First-principles data

Formula	Case	Method	Remark	Core-level C 1s binding-energy shift (relative to C bonded to O and 3 C in gaseous Hf(OtBu)4) [eV]
OH-terminated m-HfO2(-111) (terminal OH: 2.3 nm⁻², bridging OH: 2.3 nm⁻²)	C atom (in C8H19HfO3; bonded to O and 3 C; one of 2 alike) of the adsorbed product of the step O-Hf(OtBu)3* + H2O → O-Hf(OH)(OtBu)2* + tBuOH (earlier: Hf(OtBu)4 binds at O-H and loses OtBu as tBuOH), surface coverage 0.76 nm⁻²	HSE06 ΔSCF on r2SCAN+rVV10 geometries	not checked against measurements; the product may have lower forms	0.19